Crystal, Case, Method, Remark, Average bond length lav of S [Å]
P42/nmc ZrO2 with S replacing 6.25% of the anions, "Zr32O60S4 supercell, cell shape and volume relaxed to zero stress", r2SCAN+rVV10, "the tetragonal cell is distorted, and is tetragonal only on average", 2.556